First-principles data

## BaPtTe6 [P-1, no. 2]
SevenNet-l3i5 (machine-learned potential) results
formation energy: -0.50 eV per atom

## Pb2CdS2Se [Cm, no. 8]
LC-ωPBE+SOC results
computed smallest direct gap: 4.962 eV

## LiAlC [F-43m, no. 216]
PBEsol results
hole mass (harmonic mean over directions): 0.424 m_e
shear modulus (Hill average): 138.8 GPa
Young's modulus (Hill average): 309.5 GPa
elastic constant C11: 368.6 GPa
elastic constant C12: 16.69 GPa

## CaAl3 [Fm-3m, no. 225], at the lattice parameters of CaMg3
HSE06 results
remark: doubtful
density of states within about 0.2 eV of the Fermi level: 0.656 states/eV per atom
mean Fermi velocity: 8.259 10⁵ m/s

## Ta3GaC2 [P63/mmc, no. 194]
HSE06 results
computed band gap: 0.00 eV

## InGeTe2 [R-3m, no. 166], biaxial ε∥ = +3%, (0001) plane
PET-OMAD-S (machine-learned potential) results
energy relative to the unstrained cell: 9.343 meV/atom
mean in-plane stress, positive in tension: 1.794 GPa

## K2ThI5Br [Cm, no. 8]
LAK results
remark: doubtful: it includes the strain energy of another functional's geometry
energy of mixing from K2ThI6 and K2ThBr6 in the P-31m structure: 0.337 meV/atom

## Ca2Zn3S5 [R3m, no. 160]
r²SCAN results
density: 3.076 g/cm³
mean distance to the nearest neighbour: 2.423 Å
lattice constant a: 3.997 Å
lattice constant c: 51.11 Å
mean distance from the Ca site to its 4 nearest neighbours: 2.644 Å

## LuBrI2 [P21/m, no. 11], biaxial ε∥ = -1.5%, (010) plane
r2SCAN+D3(BJ) results
remark: without LO-TO splitting
highest zone-center phonon: 164 cm⁻¹

## LaLuNSeF [C2/m]
PET-MAD-S 1.6 (machine-learned potential) results
shear modulus (Hill average): 31.04 GPa
Young's modulus (Hill average): 80.37 GPa
highest zone-centre vibration of the computed cell: 543.2 cm⁻¹
Poisson's ratio (Hill average): 0.295
longitudinal speed of sound in a polycrystal: 3.929 km/s
transverse speed of sound in a polycrystal: 2.120 km/s

## ZrZn2Ga [I4/mmm, no. 139], at the lattice parameters of ZrAu2Ga
r²SCAN results
density of states within about 0.2 eV of the Fermi level: 0.516 states/eV per atom
mean Fermi velocity: 5.335 10⁵ m/s
Drude plasma energy (mean over directions): 5.085 eV
Drude plasma energy (in the basal plane): 4.788 eV
Drude plasma energy (along c): 5.633 eV
resistivity times mean free path, ρλ (mean over directions): 11.55 10⁻¹⁶ Ω m²

## InAl3As4 [Pmm2, no. 25]
r²SCAN results
volume: 24.1 Å³ per atom